Simulation summary

Formula & Symmetry & Method & Remark & SrZnIn$_3$–SrZnGa$_3$ mixing energy (I4mm endmembers as reference) [meV atom⁻¹] \\
\hline
Sr$_2$Zn$_2$In$_3$Ga$_3$ intermetallic & C2 & LDA & doubtful: it includes the strain energy of another functional's geometry & 28.18 \\